According to PBEsol on HSE06 geometries, the vacancy–Sr complex (VO–SrZr) in baddeleyite (zirconium(IV) oxide) (charge +1, spin 1/2, on the O site with 3 Zr at a mean 2.09 Å, about C1 symmetry, nucleus: Zr with 7 O at 2.03 to 2.26 Å, 2.17 Å from the atom with the most spin) (remark: this charge is never the stable one) has a quadrupole coupling eQVzz/h of ⁹¹Zr of 13.4 MHz and a net spin on the atom (in its Voronoi cell) of -0.005 electrons. At the HSE06 level, As on Ga's site with added H near the interface of Al2O3 on As-terminated In0.5Ga0.5As(001) (5.5 Å into the In0.5Ga0.5As from interface 1, the upper As-terminated (001) face of In0.5Ga0.5As against Al2O3) (remark: one site in one model; the passivant doesn't stay bonded at the defect; not checked against measurements) shows a passivation reaction energy (negative if exothermic) exchanging atoms with H2 molecules (Fermi level at mid-gap of In0.5Ga0.5As) of 0.24 eV. According to optB88-vdW//rev-vdW-DF2, the reaction Ru(cymene)(chd)* → Ru(cyclo[CH2CHCHCHCHCH])(cymene)* + H* on Ru(10-15) precovered with 0.6 cymene per nm² (1.69 nm² cell, chd: 1,3-cyclohexadiene, cymene: p-cymene) (remark: the same calculation in rev-vdW-DF2 missed its lab check on clean surfaces' barriers; an adsorbate's ring lies on the surface, and has nearly left its metal; it may split as it lands; the barrier may be far too high, as the path may not begin at the reactant's lowest pose; the layer rearranges into a higher form than its reference, and a lower one may exist; the search may have missed a lower arrangement of the layer) has an activation barrier from the adsorbed reactant of 0.66 eV. At the r²SCAN level, the aluminium nitride(01$\bar{1}$2) surface in #186 (wurtzite structure, 18.3 Å slab, with a stepped cut in a cell of 6.21 × 7.96 Å at 67°, on one of the slab's two faces, for the N atom 1.39 Å below the outermost atom) (remark: may depend on the slab's thickness) shows a Bader charge of -2.40 e and a shortest N-Al distance of 1.902 Å. According to r2SCAN ΔSCF on r2SCAN+rVV10 geometries, a C atom (bonded to O and Mo; one of 6 alike) of intact adsorbed Mo(CO)6 on bare anatase TiO2(101) (coverage 0.86 per nm²) (remark: its lab check passed, but had no case like this) has a core-level C 1s binding energy (from the vacuum level of the adsorbate-free surface, calibrated to one measured line) of 293.22 eV. According to HSE06, Mn in an interstitial position (Mn$_{\mathrm{i}}$) in zinc-blende SiGe (an ordered alloy, charge +1, spin 2, about C3v symmetry, nucleus: Ge with 4 Si at 2.39 to 2.47 Å and 1 Mn at 2.83 Å, 2.83 Å from the atom with the most spin, mean of 3 alike) (remark: the isotropic part lacks core polarization) has an isotropic ⁷³Ge hyperfine coupling a of -1.82 MHz and an axial ⁷³Ge hyperfine coupling b (A∥ = a + 2b) of 0.24 MHz. According to RPBE on r2SCAN geometries, an Bi atom dissolved interstitially in amorphous Ta$_2$N (relaxed from the largest voids, mean over sites) (remark: not checked against measurements; a learned potential made the glass; an estimate, as the glass settled further at some sites) has a solution energy (against bulk Bi) of 1.39 eV. At the r2SCAN on HSE06 geometries level, N on O's site next to interstitial Li in alpha-quartz SiO2 in P3221 (charge +1, spin 1/2, about C1 symmetry, nucleus: O with 2 Si at 1.59 to 1.62 Å, 2.75 Å from the atom with the most spin) (remark: in a test radical the isotropic part was over 25% off the all-electron value) shows an isotropic ¹⁷O hyperfine coupling a of -2.09 MHz and an axial ¹⁷O hyperfine coupling b (A∥ = a + 2b) of -6.09 MHz. According to r2SCAN+rVV10, Hf$_{0.5}$Zr$_{0.5}$O$_2$ (polar orthorhombic, No. 29) doped with Sc and P on 9.38% and 9.38% of the cation sites respectively (stress-free, one quasi-random Hf13Zr13Sc3P3O64 cell) (remark: not checked against measurements) has a lattice constant a of 5.289 Å, a lattice constant b of 5.010 Å and a lattice constant c of 5.055 Å. According to RPBE on r2SCAN geometries, Zn solute in vanadium(III) nitride in #187 (rich limits set by the pure elements or spontaneous vacancies, ignoring other compounds) (remark: not checked against measurements; a structure wasn't relaxed in its final electronic state) has an equilibrium activation energy of diffusion as an interstitial, from its most stable site (V-rich) of 7.20 eV and an equilibrium activation energy of diffusion as an interstitial, from its most stable site (N-rich) of 9.15 eV. According to HSE06, the vacancy–Mn complex (VN–MnGa) in wurtzite gallium mononitride (in its lowest form at each charge) (remark: not checked against measurements) has a relaxation volume (charge -1, Fermi level at the valence band top) of -1.4 Å³, a relaxation volume (charge -1, Fermi level at the conduction band bottom) of -7.5 Å³, a slope of the formation energy with tensile biaxial strain in the (001) plane (charge -1, Fermi level at the valence band top) of 62 meV/%, a slope of the formation energy with tensile strain under uniaxial stress along [100] (charge -1, Fermi level at the valence band top, minimum over orientations) of -29 meV/% and a slope of the formation energy with tensile strain under uniaxial stress along [100] (charge -1, Fermi level at the valence band top, maximum over orientations) of 46 meV/%. At the r²SCAN level, Ga on Al's site next to Si on Al's site in α-Al2O3 in R-3c (charge -1, C3 symmetry) shows a mean distance from Si to 6 O neighbours (for the defect's Si) of 1.817 Å and a net spin moment of 0 μB. According to r²SCAN, Ti-for-Co substitution at the B20 CoSi(001)//O-terminated α-quartz SiO$_2$(0001) coincidence interface (substituting on the most open Co site, one solute atom per 1.54 nm², matched at 8:7 surface cells, rotated by 0°, SiO2 strained by 2.9% and 1.8%) (remark: not checked against measurements; an idealized interface, with no sites tried inside the SiO2; the partner has distorted; r2SCAN probably overstates its magnetism; the host has moments that may be an artifact; the interface was relaxed in a higher electronic state) has a segregation energy from a substitutional site in bulk CoSi (negative if bound) of -2.47 eV. At the RPBE//r2SCAN+rVV10 level, a neutral Zn atom on In's site in clean InN(0001)-2×2 with In adatoms (1.30 nm² cell) (remark: r2SCAN+rVV10 missed its lab check; the polar slab has an unscreened field; the reference's carrier lies at the surface, so it depends on that one's depth) shows a segregation energy from the fifth atomic layer to an adatom's place (negative if favourable) of -0.21 eV. According to PBEsol, Al$_{0.75}$Sc$_{0.25}$N (wurtzite), Zn content 4.17% and Zr content 4.17% of cation sites (stress-free, one quasi-random Al32Sc12Zr2Zn2N48 cell, lowest unconstrained path found for polarization reversal in 48 formula units) (remark: not checked against measurements) has a switching barrier of 63.7 meV per formula unit. At the r2SCAN+rVV10 level, a supported Sn_5 cluster on bare TaC(100) (lowest heaped or upright form) shows a shortest Sn-Sn distance within the cluster of 2.87 Å, a shortest distance to a surface C atom of 2.26 Å, a net Bader charge on the cluster of 0.37 e, a net Hirshfeld spin moment on the cluster of 0.0 μB and an adhesion energy against the free cluster frozen in this shape (positive if bound) of 9.24 eV. According to HSE06, the vacancy–N complex (VB–NB) in hexagonal boron nitride (at the measured lattice, charge 0, spin 1/2, about Cs symmetry, nucleus: B with 3 N at 1.39 to 1.47 Å, 1.39 Å from the atom with the most spin) has a quadrupole coupling eQVzz/h of ¹¹B of 3.64 MHz, a field-gradient asymmetry η of 0.32, a net spin on the atom (in its Voronoi cell) of -0.004 electrons, a net s spin on the atom (in its PAW sphere) of -0.002 electrons and a net p spin on the atom (in its PAW sphere) of -0.009 electrons. According to B3LYP-D4/C-PCM with 12 explicit outer waters, aqueous-phase [WO$_2$(C$_6$H$_5$O$_3$)(OH)$_2$]− (octahedral, singlet, ligand bound by 1 carbonyl O and 1 phenolic O; ligand, in any protonation state: maltolate) has a mean bond length from W to the ligand's phenolic O of 2.196 Å, a mean bond length from W to the ligand's carbonyl O of 2.236 Å, a mean bond length from W to oxo of 1.753 Å, a mean bond length from W to hydroxide of 1.970 Å, a number of hydrogen bonds donated to the outer waters of 1 and a number of hydrogen bonds accepted from the outer waters of 7. At the rev-vdW-DF2 level, an adlayer of atomic F on Rh(100) (1.16 nm² cell) (remark: lies above a mixture of thinner and denser layers in rev-vdW-DF2) shows a mean formation energy per adsorbate (16.3 per nm², against F2(g)) of -2.20 eV. According to r2SCAN on HSE06 geometries, the Mg–vacancy pair (VC–MgC) in diamond (carbon) (charge -3, spin 1/2, about Ci symmetry, nucleus: C with 4 C at 1.53 to 1.55 Å, 2.42 Å from the atom with the most spin, mean of 4 alike) has a net spin on the atom (in its Voronoi cell) of 0.013 electrons. According to PBEsol ΔSCF on r2SCAN+rVV10 geometries, a Cl atom (bonded to Hf, and to Ga of the surface) of intact adsorbed HfCl4 on bare (010) face of beta-Ga$_2$O$_3$ (coverage 0.73 per nm²) (remark: its lab check passed, but had no case like this; the surface is metastable, as it has a lower form; at best metastable, as a reacted form is lower; a bond of the surface opens) has a core-level Cl 2p3/2 binding energy (from the vacuum level of the adsorbate-free surface, calibrated to one measured line) of 205.27 eV. At the RPBE//rev-vdW-DF2 level, Si2Cl6 adsorbed on Si-terminated C54-TiSi2(111) precovered with 3.3 (Cp) per nm² (1.82 nm² cell) (remark: the same calculation in rev-vdW-DF2 missed its lab check on clean surfaces; the clean surface's cell may differ in width) shows a change in adsorption energy from the clean surface (positive if weaker) of 0.05 eV. At the HSE06 band edges on the r2SCAN+rVV10 line-up level, a short-circuited CoSi$_2$(110)/Hf$_{0.5}$Zr$_{0.5}$O$_2$(001)/CoSi$_2$(110) capacitor with a ferroelectric Pca2_1 film (8 cation planes thick, ordered alloy, fluorite-type CoSi2 strained to fit the film, abrupt single-domain model, polarization counted from cubic fluorite) (remark: this method missed its lab check) shows an electron barrier (interface that the polarization points toward) of 2.41 eV. According to rev-vdW-DF2, an ordered monolayer of the carboxylic acid C8H8O2 (R-COOH → RCOO* + H*, R = benzyl, H* on a surface anion) on pristine (001) facet of monoclinic-phase WO$_3$ (3.69 molecules per nm², 2 per cell) (remark: this kind of calculation missed its lab check; such tilts were far too large; protons moved, so the layer isn't quite the equation's product) has a mean tilt of the tails from the surface normal of 34 degrees. At the HISS level, the C interstitial near the SiO$_2$/4H-SiC(11$\bar{2}$0) interface (6.3 Å into the 4H-SiC from interface 2, bonded to 1 C + 2 Si at charge +2, bonded to 1 C + 3 Si at charge -2) (remark: one site in one model; shallow levels aren't counted) shows a stable charge with the Fermi level at the VBM of 4H-SiC of 2 e and a stable charge with the Fermi level at the CBM of 4H-SiC of -2 e. At the RPBE at r2SCAN's lattice level, the H–vacancy complex (H$_{\mathrm{i}}$–Va$_{\mathrm{Zr}}$) in zirconium(IV) silicate in #141 (charge -1, C1 symmetry) shows a bond length H-O (at the defect) of 0.983 Å, a distance H···O (to the nearest acceptor that the defect's H faces) of 2.042 Å and a bond length O-O (at the defect) of 1.499 Å. At the PBEsol + Landauer transport level, Co substituting for Ni at the Σ3 (111)[1$\bar{1}$0] symmetric tilt grain boundary in CsCl-type NiAl (1.76 solute atoms per nm²) (remark: the same calculation in r2SCAN missed its lab check on pure metals' clean boundaries; what a magnetic solute adds depends strongly on the functional; the functionals differ on the solute's moment; may not be converged; its magnetic state is unsure) shows a specific resistance of one spin channel alone (spin up) of 1.46 fΩ m² and a specific resistance of one spin channel alone (spin down) of 1.46 fΩ m². According to HSE06 on r2SCAN geometries, MgZnO$_2$, Pmc2₁ phase, with 6.25% of Mg replaced by Si (1.3 × 10^21 cm^-3) (ordered alloy, periodic array of neutral dopants, at the undoped r2SCAN lattice, no spin-orbit coupling) (remark: this method missed its lab check) has an optical effective mass along a (undoped host with as many electrons in rigid bands) of 0.567 m_e, an optical effective mass along b (undoped host with as many electrons in rigid bands) of 0.584 m_e and an optical effective mass along c (undoped host with as many electrons in rigid bands) of 0.574 m_e. At the transition-state theory on r2SCAN+rVV10 level, the etch step (*Si)2(*SiBr)SiBr + Cl2(g) → (*Si)2SiBrCl + *SiBrCl (Cl2 breaking the Si-Si dimer bond) on Si(100)-(2×1), with one Br on each dimer atom (1.18 nm² cell) (remark: this method missed its lab check on barriers; a lower path may exist) shows a log10 of the rate of crossing the barrier in s⁻¹ (from the gas at 1 Torr, per free site, 25 °C) of -10.9, a log10 of the rate of crossing the barrier in s⁻¹ (from the gas at 1 Torr, per free site, 250 °C) of -5.1, a log10 of the rate of crossing the barrier in s⁻¹ (from the gas at 1 Torr, per free site, 600 °C) of -1.9, a log10 of the rate constant of crossing the barrier in s⁻¹ (from the adsorbed state, 25 °C) of -4.3 and a log10 of the rate constant of crossing the barrier in s⁻¹ (from the adsorbed state, 250 °C) of 2.6. At the LDA level, wurtzite AlN with Zn on 16.7% of the cation sites and Si on 16.7% of the cation sites ((0001) film at +1% biaxial strain, one quasi-random Al32Zn8Si8N48 cell, uniform polarization reversal through the layered hexagonal structure) (remark: the same calculation in r2SCAN+rVV10 missed its lab check; real films switch at far lower fields) shows an intrinsic coercive field from the path's steepest slope (forward) of 36.5 MV/cm and an intrinsic coercive field from the path's steepest slope (backward) of 36.4 MV/cm. At the HSE06 ΔSCF on r2SCAN+rVV10 geometries level, an F atom (bonded to Hf of the surface) of reacted ClF3 (split into ClF (with no bond to the surface) and 2 × F (on Hf)) on HfO$_2$ (amorphous, 6.7 surface OH per nm²) (coverage 0.84 per nm²) (remark: not checked against measurements; one small patch, and a learned potential made the glass; other products may be lower) shows a core-level F 1s binding-energy shift (relative to F bonded to Cl in gaseous ClF3, a mean over 3 such atoms) of -5.03 eV. According to r²SCAN, the N–Al complex (NO–AlLa) in hexagonal lanthanum sesquioxide in #164 (charge -1, at a 4-fold site of O, C1 but nearly Cs symmetry, atom: the defect's N, with 1 Al, 3 La and 1 O as neighbours) has an on-site force constant (stiffest axis, with all other atoms held) of 20.2 eV/Å², an on-site force constant (middle axis, with all other atoms held) of 8.90 eV/Å² and an on-site force constant (softest axis, with all other atoms held) of 6.90 eV/Å².